We ran r2SCAN+rVV10 on Ge substituting for Pb (Ge_Pb) in galena (PbS) and found that its germanium Bader net charge at a total defect charge of 0 is 0.88 e.